4-atom Mn cluster on β-Si3N4(10-10) with 4.5 NH2 and 4.5 NH per nm², no chemical reaction with the support by DFT-PBEsol (remark: the same calculation in r2SCAN+rVV10 missed its lab check; may include a change of the surface itself; its magnetic state differs between methods; the flat form isn't level) => heaped or upright minus flat-lying energy difference -0.29 eV